Calculated properties

[r2SCAN-L] monoclinic SrCu2Sn2 in C2/m: DOS near E_F (about ±0.2 eV) = 0.404 states/eV per atom
[TM] tetragonal MgMoAu2 in P4/mmm, at the lattice parameters of MgMoIr2: DOS near E_F (about ±0.2 eV) = 0.419 states/eV per atom, mean Fermi speed = 5.692 10⁵ m/s
[PBEsol] cubic Laves phase TaCr2, under uniaxial strain of -2% in the [111] direction: DOS near E_F (about ±0.2 eV) = 1.001 states/eV per atom, strain energy per atom = 4.016 meV/atom, σ_uniaxial (tensile > 0) = -4.891 GPa
[TPSS] hexagonal TaInS2 in P-6m2, under uniaxial strain of +1.2% in the [0001] direction: DOS near E_F (about ±0.2 eV) = 0.368 states/eV per atom, mean Fermi speed = 5.173 10⁵ m/s, strain energy per atom = 1.258 meV/atom, σ_uniaxial (tensile > 0) = 1.445 GPa
[HSEsol] hexagonal ZnTi5 in P-6m2, at the lattice parameters of MgTi5: DOS near E_F (about ±0.2 eV) = 0.496 states/eV per atom
[PBEsol+SOC] trigonal CoAuCu in P3m1: DOS near E_F (about ±0.2 eV) = 0.967 states/eV per atom, maximum local spin moment = 1.727 Bohr magnetons, highest atom-resolved orbital moment m_L in absolute value = 0.111 Bohr magnetons
[MS-PBEl] tetragonal CSi3 in P-4m2: DOS near E_F (about ±0.2 eV) = 0.081 states/eV per atom
[LDA] TiPtTe4 in P-3m1: DOS near E_F (about ±0.2 eV) = 0.438 states/eV per atom